Simulation summary

[r2SCAN on r2SCAN+rVV10 geometries] amorphous InGaZnO₄ with a surface OH density of 6.9 nm⁻², O atom (bonded to Mo; accepting an H bond from O) of intact adsorbed MoO2Cl2, surface coverage 0.86 nm⁻² (remark: one small patch, and a learned potential made the glass; the surface is metastable, as it has a lower form; partly dissociated, with a bond stretched by over 18%; at best metastable, as a reacted form is lower; a bond of the surface opens): ground-state Bader charge of O = -0.87 e, Q_Bader of O (final state, incl. core-hole charge) = -0.59 e, Bader electrons gained by the adsorbate upon core-hole creation (overestimates the charge transfer) = 0.39
[transition-state theory on HSE06-D3(BJ)//r2SCAN+rVV10] methylated amorphous SiO₂ with 2.8 × 10¹⁴ Si-CH₃/cm² and 1.4 × 10¹⁴ OH/cm² (SiOCH model), Ge2H6 adsorbed, 1.45 nm² of surface per supercell (remark: not checked against measurements; one patch of a glass that a learned potential made; the slab may have a lower form): Arrhenius activation energy Ea,des for desorption of the intact molecule, T = 250 °C = 0.49 eV, log10[k_des,mol (s⁻¹)] at 150 °C = 9.9, log10[k_des,mol (s⁻¹)] at 250 °C = 11.0, log10[k_des,mol (s⁻¹)] at 350 °C = 11.8, log10[k_des,mol (s⁻¹)] at 450 °C = 12.3